Simulation summary

At the HSE12s level, orthorhombic Ga2LaZn4 (space group Cmmm, No. 65) (pressurized to 5 GPa) shows a DOS within ~0.2 eV of EF of 0.271 states/eV per atom.

According to r2SCAN+SOC, trigonal Nb2ReS3Se3 (space group P3m1, No. 156) has a DOS within ~0.2 eV of EF of 0.812 states/eV per atom.

According to HSE06, CoPd5Si3 (space group I-4m2) has a DOS within ~0.2 eV of EF of 0.207 states/eV per atom.

According to PBEsol, rhombohedral MnS2Te (space group R-3m, No. 166) ((0001) plane strained biaxially by +2%) has a DOS within ~0.2 eV of EF of 0.778 states/eV per atom, an average Fermi velocity of 3.537 10⁵ m/s, a spin polarisation of the electronic states near the Fermi level of -40.69 %, a largest local magnetic moment (spin contribution) of 2.131 μB, a magnetocrystalline anisotropy energy (positive for an easy axis) of -0.128 meV/atom and a K_MCA (> 0 for an easy axis) of -1.046 MJ/m³.

At the PBEsol level, orthorhombic CoSc (space group Cmcm, No. 63) (at the lattice parameters of YCo) shows a DOS within ~0.2 eV of EF of 1.034 states/eV per atom, a spin polarisation of the electronic states near the Fermi level of -27.24 % and a largest local magnetic moment (spin contribution) of 0.659 μB.

At the SOGGA11 level, tetragonal AlFeSn (space group I4mm, No. 107) (biaxially strained by +2.25% in the (001) plane, cell otherwise fixed) shows a DOS within ~0.2 eV of EF of 0.242 states/eV per atom, an average Fermi velocity of 5.037 10⁵ m/s, a spin polarisation of the electronic states near the Fermi level of 79.72 %, a largest local magnetic moment (spin contribution) of 1.234 μB, an energy difference ΔE with respect to the unstrained lattice of 8.854 meV/atom and a ⟨σ∥⟩ (tension positive) of 4.312 GPa.

At the r2SCAN level, cubic Cr2Os (space group Fd-3m, No. 227) shows a DOS within ~0.2 eV of EF of 0.736 states/eV per atom.

At the r2SCAN level, Y3PtLi2 (space group P-3m1) (on the lattice of Y3PtZn2) shows a DOS within ~0.2 eV of EF of 0.573 states/eV per atom.

According to PBEsol, CaCuO2 (space group Cmmm) (at 8 GPa) has a DOS within ~0.2 eV of EF of 0.263 states/eV per atom.

At the LDA level, trigonal ordered Hf0.75Ti0.25P (space group P3m1, No. 156) shows a DOS within ~0.2 eV of EF of 0.297 states/eV per atom.

According to PBEsol, rhombohedral Al2CoFe4 (space group R-3m, No. 166) (pressurized to 4 GPa) (remark: doubtful: the average over energy may be far from the value at the Fermi level itself, and can even change the other way) has a DOS within ~0.2 eV of EF of 0.845 states/eV per atom.

At the WC level, rhombohedral Co3CuNb2 (space group R-3m, No. 166) ((10-10) plane strained biaxially by -1%) shows a DOS within ~0.2 eV of EF of 1.327 states/eV per atom.

At the LAK level, Mg3TaO4 (space group Cmmm) shows a DOS within ~0.2 eV of EF of 0.331 states/eV per atom.

At the PBEsol level, rhombohedral AlCo6 (space group R-3, No. 148) shows a DOS within ~0.2 eV of EF of 1.403 states/eV per atom, a spin polarisation of the electronic states near the Fermi level of -70.67 % and a largest local magnetic moment (spin contribution) of 1.544 μB.

At the rMS-RPBEl level, Ti5Cr (space group Cmmm) (+4.5% shear strain between [001] and [010]) shows a DOS within ~0.2 eV of EF of 1.179 states/eV per atom.

At the LDA+SOC level, trigonal ordered Zr0.75Ti0.25Bi (space group P3m1, No. 156) shows a DOS within ~0.2 eV of EF of 0.631 states/eV per atom.